{"compound": "TiSi", "space_group": "Pnma", "system": "O trapped at a vacancy of Ti", "method": "PBEsol on rescaled r2SCAN geometries", "remark": "not checked against measurements", "log₁₀(N_vac/N_host) for a trapped O fraction of 0.5 at T = 100 °C": -14.1, "log₁₀(N_vac/N_host) for a trapped O fraction of 0.5 at T = 400 °C": -8.0, "log₁₀(N_vac/N_host) for a trapped O fraction of 0.5 at T = 800 °C": -5.2}
{"compound": "Cu2O(100) with 5.6 bridging OH/nm² (model of native copper oxide)", "system": "reaction O-H* + Ru(EtCp)(NC4H4) → O-Ru(NC4H4)* + EtCpH (Ru(EtCp)(NC4H4) = (ethylcyclopentadienyl)(pyrrolyl)ruthenium), surface cell area 1.43 nm²", "method": "HSE06-D3(BJ)//r2SCAN+rVV10", "remark": "r2SCAN+rVV10 missed its lab check on barriers; a lower path may exist", "reaction barrier from the adsorbed state [eV]": 2.45, "transition-state energy relative to the separated reactants [eV]": 1.17}
{"compound": "planar-constrained hexagonal h-ZnO with 16.7% of the cations replaced by Mg", "system": "lattice-matched in plane to wurtzite (0001), biaxially strained by 0%, one SQS supercell (Zn40Mg8O48)", "method": "LDA", "remark": "not checked against measurements", "film energy relative to the wurtzite-type film [meV per formula unit]": 239.2}
{"compound": "HfSiO4", "space_group": "I41/amd", "system": "vacancy of Hf next to interstitial H, charge -3, atom: O with 1 H at 0.98 Å, 1 Si at 1.64 Å and 1 Hf at 2.25 Å, 1.0 Å from the defect", "method": "HSE06 ΔSCF on r2SCAN geometries", "remark": "such values missed their lab check", "O 1s core-level shift relative to the perfect crystal [eV]": 0.92}
{"compound": "gas-phase dissociative ionization e⁻ + P(iPr)Cl2 → P(iPr)Cl⁺ + Cl + 2 e⁻", "method": "B2GP-PLYP-D3(BJ)//ωB97X-D3(BJ)", "remark": "not checked against measurements", "thermochemical reaction threshold ΔE(0 K) [eV]": 11.31}
{"compound": "wurtzite GaN", "space_group": "P63mc", "system": "Cr on Ga's site, charge +1, spin 1, about C3v symmetry, nucleus: Ga with 4 N at 1.93 to 1.99 Å, 3.2 Å from the atom with the most spin, mean of 6 alike", "method": "PBEsol on HSE06 geometries", "remark": "the isotropic part lacks core polarization", "A_iso(⁶⁹Ga) [MHz]": 33.7, "axial hyperfine coupling constant b of ⁶⁹Ga (with A∥ = a + 2b) [MHz]": 1.93}
{"compound": "La-doped tetragonal (P42/nmc) Hf0.5Zr0.5O2 with La on 6.25% of cation sites and compensating vacancies on 1.56% of O sites", "system": "epitaxially strained to the (111) plane of the polar phase at -3% biaxial strain, in its own lowest-energy orientation, single Hf15Zr15La2O63 SQS", "method": "LDA", "remark": "not checked against measurements; the tetragonal cell is distorted, and is tetragonal only on average", "average ion-clamped dielectric constant ε_∞": 5.14}
{"compound": "corundum (Al2O3)", "system": "complex formed by a H interstitial and a Si atom occupying an Al lattice site, charge +1, spin 1/2, about C1 symmetry, nucleus: O with 1 Si at 1.84 Å, 3 Al at 1.91 to 2.01 Å and 1 H at 2.06 Å, 2.06 Å from the atom with the most spin", "method": "r2SCAN on HSE06 geometries", "remark": "this charge is never the stable one; the sign means little, as η is near 1", "quadrupolar coupling constant χ of oxygen-17 [MHz]": 2.90}
{"compound": "HfO2 (polar orthorhombic, No. 29) doped with La and Nb on 6.25% and 6.25% of the cation sites respectively", "system": "cell and ions relaxed to zero stress, single Hf28La2Nb2O64 SQS cell", "method": "HSE06", "⟨ε^S⟩, static relative permittivity": 23.5, "ε_a at fixed strain (static, long axis)": 20.2, "static dielectric constant along b at fixed strain": 25.9, "ε_33^S (static, polar axis c)": 24.5}
{"compound": "unpassivated MnO(100) surface", "system": "reaction Mn* + Hacac(g) → Mn(acac)* + H* (on O) at a top Mn atom (originally bonded to 5 O), 1.35 nm² supercell", "method": "r2SCAN+rVV10", "remark": "not checked against measurements", "reaction energy of ligand uptake [eV]": -1.52}
{"compound": "Si(111):Cl (one Cl per top Si atom) after 0.9 nm⁻² of the Cl is displaced by F", "system": "removal of one surface atom as SiF(g), 1.15 nm² supercell", "method": "RPBE//r2SCAN+rVV10", "remark": "not checked against measurements; an upper bound", "lowest-energy removal cost among the sites examined, any ligands taken off the surface [eV]": 5.04}
{"compound": "alpha-As2Se3", "system": "Hf atom occupying an As lattice site, 4e Wyckoff site, 3 Se neighbours, mean distance 2.42 Å", "method": "HSE06", "remark": "spin-orbit coupling matters here, and is left out; less sure for a partly filled d or f shell; a charge may not be stable; this method missed its lab check", "(-2/-3) defect level above the top of the valence band [eV]": 1.88, "(-2/-3) defect level below the bottom of the conduction band [eV]": 0.18}
{"compound": "C", "space_group": "No. 227", "system": "shear displacement of 1/6[11-2] across the (111) slip plane, twinning GSFE path, glide set, starting from a crystal with an intrinsic stacking fault on the adjacent plane", "method": "LDA on r2SCAN geometries", "remark": "not checked against measurements", "unstable stacking fault energy γ_usf relative to the perfect crystal, relaxed only along the fault normal [mJ/m²]": 5905, "GSFE at full slip relative to the perfect crystal, out-of-plane relaxation only [mJ/m²]": 222}
{"compound": "bare (-111) surface of monoclinic HfO2", "system": "N atom (in C3H10NSi; bonded to H and Si, and to Hf of the surface) of reacted SiMe3(NHSiMe3) (split into C3H9Si (on O) and C3H10NSi (on Hf)), 0.76 nm⁻² coverage", "method": "r2SCAN ΔSCF on r2SCAN+rVV10 geometries", "remark": "its lab check passed, but had no case like this; other products may be lower", "nitrogen 1s ionisation energy referred to the adsorbate-free surface's vacuum level after calibration against a single measured line [eV]": 401.68}
{"compound": "initially bare Cu(111), then modified (added Br: 1.5 per nm²)", "system": "recoil ejection of CuBr from the surface, kick along the outward normal to the group CuBr as a whole with ligands that it shared with its neighbours, which has 9 Cu-Cu and 2 Br-Cu bonds to the surface and whose Cu lies 2.02 Å below the highest atom, 0.66 nm² cell at 0 K", "method": "RPBE on r2SCAN geometries", "remark": "the same calculation in r2SCAN missed its lab check on differences between elements' cohesive energies", "energy required to fully detach neutral CuBr without re-optimisation of either fragment [eV]": 3.29}
{"compound": "splitting of a free SiH2ClI molecule into neutral SiH2I and Cl fragments", "method": "CCSD(T)//ωB97X-D3(BJ)", "remark": "not checked against measurements", "bond dissociation energy D_0 [eV]": 4.56}